{"compound": "MoSi2", "space_group": "I4/mmm", "system": "off-center O_Si", "method": "r²SCAN + defect scattering theory", "remark": "not checked against measurements; only the initial slope, as a whole at.% may add far less; may not be converged with the cell's size", "residual resistivity in the dilute limit (averaged over directions) [μΩ cm per at.%]": 124, "residual resistivity in the dilute limit (along a) [μΩ cm per at.%]": 111, "residual resistivity in the dilute limit (along c) [μΩ cm per at.%]": 149}